Bi₃AlO₆ (bismuth aluminum oxide) in R3 was studied in GGA-PBEsol, where its hole conductivity effective mass (directional harmonic mean) equals 1.575 m_e.

ordered CdSe₀.₅S₀.₅ in Pmn2₁ was studied in revPBE (remark: doubtful), where its hole conductivity effective mass (directional harmonic mean) equals 0.259 m_e.

La4Zr3O12 in R-3 (+1% biaxial strain in the (0001) plane) was studied in SCAN, where its hole conductivity effective mass (directional harmonic mean) equals 1.143 m_e.

Within GGA-PBE, rock-salt SrS in Fm-3m (at 4.5 GPa) is found to have a hole conductivity effective mass (directional harmonic mean) of 0.518 m_e.